Within r2SCAN+rVV10, a gain peak (mostly the rock of CH3 bonded to N; the lower in wavenumber of 2 such) in the infrared difference spectrum (after less before, reacting groups only, field normal to the surface, 20 cm-1 line width) of the step O-H* + Hf(NMe2)4 → O-Hf(NMe2)3* + HNMe2 on (2×1)-reconstructed Ge(100) surface with each dimer capped by one OH and one H and all OH on the same side of the row (1.3 nm² cell) (remark: the product may have lower forms) is found to have a harmonic vibrational wavenumber ν̃ of 1079 cm⁻¹.

Within r2SCAN+rVV10, tetragonal P42/nmc ZrO2 with Be substituting 3.12% of the cation sites and charge-compensating vacancies on 1.56% of the O sites (clamped to the polar phase's (111) plane at +2% biaxial strain, in its own lowest orientation, one quasi-random Zr31BeO63 cell) (remark: the tetragonal cell is distorted, and is tetragonal only on average) is found to have an average QTAIM atomic charge of Be of 1.77 e, an average QTAIM atomic charge of Zr of 2.69 e and an average QTAIM atomic charge of O of -1.35 e.

Within ωB97X-D3(BJ), the gas-phase ligand exchange SiBr4 + Al(CH3)2Cl → SiBr3Cl + Al(CH3)2Br is found to have an entropy of activation at 298 K and 1 bar (singlet pathway, from separated reactants) of -181.2 J/(mol K) and a ΔZPE‡ (singlet, relative to separated reactants) of 3.5 kJ/mol.

the decomposition RhI3* → RhI2* + I* over MnP-structured RhSi (011), Si termination, axes b < a < c was studied in rev-vdW-DF2 (remark: this method puts whole depositions too far uphill), where its surface reaction energy ΔE, each adsorbate in its own cell equals -0.45 eV.

Within rev-vdW-DF2, the reaction IrH(PF3)4(g) + 1/2 N2H4(g) → Ir(s) + 4 PF3(g) + NH3(g) (remark: this method missed its lab check, putting depositions too far uphill) is found to have a ZPE-uncorrected reaction energy (electronic energies only) of 1.05 eV, a Δ_rG at 200 °C, p_i = 1 bar for every gas of -1.82 eV, a Δ_rG at 300 °C, p_i = 1 bar for every gas of -2.37 eV and a Δ_rG at 400 °C, p_i = 1 bar for every gas of -2.91 eV.

Within r2SCAN+rVV10, ZrO2 with the monoclinic P21/c structure and dual cation substitution by In (12.5%) and Ta (12.5%) (stress-free, one quasi-random Zr24In4Ta4O64 cell) is found to have an average QTAIM atomic charge of In of 2.03 e, an average QTAIM atomic charge of Zr of 2.68 e, an average QTAIM atomic charge of Ta of 3.03 e and an average QTAIM atomic charge of O of -1.32 e.

Within PBEsol at r2SCAN's lattice, a defect pair of a native O interstitial and Zr substituting for Si in alpha-quartz silica (charge -2, C1 symmetry) (remark: further local modes may be missing) is found to have an oxygen–silicon bond distance in the defect center of 1.699 angstrom.

Within CCSD(T)//PBE0-D3(BJ), the gas-phase reaction SiCl2(NH2)2 → SiCl(NH2)2 + Cl is found to have a bond-breaking enthalpy at 298 K of 478.2 kJ/mol.